When SnPdTi6 (space group P3) is calculated with PBEsol+DMFT, the largest lasting moment of a d shell in the paramagnet is 0.208 μB, the largest instantaneous moment of a d shell is 1.679 μB and the mass enhancement of the quasiparticles is 1.230.
When VNbCu2O6 (space group R3) (-4.5% uniaxial strain along [0001]) is calculated with rev-vdW-DF2 (remark: doubtful), the hole mass (harmonic mean over directions) is 2.757 m_e.
We ran r²SCAN+D3(BJ) on AsCl5 (space group C2/m) (at 1.5 GPa) and found that its volume is 24.1 Å³ per atom.
When HgAlBr4 (space group P-1) is calculated with TASK, the hole mass (harmonic mean over directions) is 1.371 m_e.
We ran PET-MAD-S 1.6 (machine-learned potential) on BiZnCsBr6 (space group P-31c) and found that its volume is 39.7 Å³ per atom.
We ran HSE06 hybrid DFT on Ni4PdCoPt2Si4 (space group Pmm2) and found that its theoretical band gap is 0.00 eV.
We ran r²SCAN+D3(BJ)-ATM on AlScLu2O6 (space group C2/m) (remark: doubtful: it includes the strain energy of another functional's geometry) and found that its formation energy is -3.69 eV per atom.
We ran DFT-LDA on Sn2Co4CuMn (space group P4/mmm) and found that its density of states within about 0.4 eV of the Fermi level is 1.059 states/eV per atom, its spin polarisation near the Fermi level is -9.26 % and its largest spin moment on one atom is 2.824 μB.
We ran SevenNet-l3i5+D3(BJ) (machine-learned potential) on HfZn4GeO8 (space group C2/m) (remark: without LO-TO splitting) and found that its highest zone-center phonon frequency is 683 cm⁻¹.
We ran r²SCAN+rVV10 on AuW3 (space group Pm-3n) and found that its density of states within about 0.2 eV of the Fermi level is 0.650 states/eV per atom.
We ran DFT (PBEsol) on CoAgK2Cl6 (space group P-3m1) and found that its theoretical smallest direct gap is 0.849 eV.
When Bi2Na2O2SSe (space group Cm) is calculated with SevenNet-0 (machine-learned potential), the volume is 19.8 Å³ per atom.